orthorhombic N2 Na3 O2 Tc1 (Fmm2, #42) by HSE06 => calculated direct band gap 3.48 eV
TlSe-type In0.5Ga0.5Se by r2SCAN+rVV10 => E_f -0.58 eV/atom
orthorhombic vanadium(V) oxide (Imm2, #44) by r2SCAN => high-frequency dielectric constant 5.69, minimum optical vibrational frequency 39 cm-1, maximum phonon frequency ω_max at Γ (with NAC) 1060 cm-1, maximum refractive index n over all polarization directions 2.53, largest principal component of the Born dynamical charge on vanadium 8.29 e [experiment: V2O5 (Pmmn): electronic permittivity = 4]
orthorhombic La1 Na1 Se4 Sn2 (Fmm2, #42) by r2SCAN => magnetization M 0.00 μB/atom
KSbO3 (R-3), temperature: 300 by Boltzmann equation in PET-MAD, on a structure that the potential relaxed and DFT didn't => mean phonon thermal conductivity κ_ph at 300 K from the Peierls-Boltzmann equation with a learned interatomic potential 6.22 W/(m·K), κ_L along the highest-κ_L direction (BTE, MLIP, 300 K) 7.85 W/(m·K), lattice thermal conductivity along the least conductive direction at 300 K (BTE, machine-learned potential) 2.95 W/(m·K), κ_ph anisotropy ratio (max/min, 300 K, MLFF + BTE) 2.66, average lattice thermal conductivity without isotope scattering at 300 K from the Boltzmann transport equation with a machine-learned interatomic potential 6.25 W/(m·K), average phonon linewidth-to-frequency ratio at 300 K from the Boltzmann transport equation with a machine-learned interatomic potential 1.7 %
tetragonal Cl1 P1 Zn2 (P-4m2, #115) by r2SCAN+rVV10 => V/N 21.3 A^3/atom
anti-La2O3-type magnesium nitride by DD-r2SCANH => DD-r²SCANH direct–fundamental gap difference E_g,dir − E_g 0.00 eV
rhombohedral Ag2 Br6 Zr1 (R-3, #148) by r2SCAN+rVV10 => calculated direct band gap 2.16 eV
triclinic titanium oxyfluoride (P1, #1) by r2SCAN => E_f -3.53 eV/atom
rhombohedral Ba1 Bi6 Cs1 (R-3m, #166) by r2SCAN => V/N 39.7 A^3/atom
Ti2O (Pnnm) by r2SCAN => E_f -1.97 eV/atom
trigonal Bi2 I2 Mg1 (P-3m1, #164) by r2SCAN+rVV10 => E_f -0.69 eV/atom
orthorhombic Li2 Na1 P3 Zn3 (Imm2, #44) by r2SCAN+rVV10 => static ε_r 15.3
rhombohedral H6 Ir1 K3 Mg1 (R-3m, #166) by r2SCAN => largest atomic magnetic moment 0.08 μB, saturation magnetic polarisation J_s 0.08 T, absolute DOS spin polarization at E_F 30 %
tetragonal Al4 Cu1 La1 Si2 (P4/mmm, #123) by linear response in r2SCAN => λ_ep (r2SCAN) 0.60
hexagonal Ni2 Pr1 Pt3 (P6/mmm, #191) by r2SCAN, Reuss's bound at 300 K => bulk modulus in the Reuss approximation at T = 300 K from the r2SCAN meta-GGA 179.9 GPa
orthorhombic As1 Ge1 P1 (Pmc2_1, #26) by r2SCAN+rVV10, averaged at 300 K => average hole effective mass 0.84 m0
CsGeIBr2 (P31) by HSE06 => calculated E_gap 1.56 eV
rhombohedral lutetium chloride (R-3, #148) by HSE06+D3 => V/N 27.9 A^3/atom
tetragonal C2 Ca1 Li3 (P4/mmm, #123) by PBEsol => E_f 0.23 eV/atom
orthorhombic Al2 Ca1 Se4 (Cccm, #66) by G0W0 with the Wannier-Mott model (from r2SCAN) (remark: estimated for the indirect exciton, with the direct one at 4.49 eV, and with the binding by the Wannier-Mott model) => calculated E_g^opt (G0W0+BSE) 4.40 eV
orthorhombic H4 Pd5 Sc1 (Cmmm, #65) by phonons alone in PBEsol, at 300 K => electron mean free path at 300 K 7.5 nm
gamma-lithium nitride by r2SCAN => crystallographic density D_x 1.89 g cm⁻³, energy relative to the most stable decomposition products 146 meV atom⁻¹, E_coh per atom 2.68 eV/atom [experiment: Li3N (P6/mmm): density = 1.27 g/cm³]
cubic Li1 Mg2 Sb1 (Fm-3m, #225) by r2SCAN => optical transmission window width above the lowest-energy plasmon 0.00 eV, width of the spectral range with hyperbolic behavior 0.00 eV, C* (CIE L*C*h) 28, lightness index L* 94, red–green coordinate a* -13, b* color value (+ yellow, − blue) 25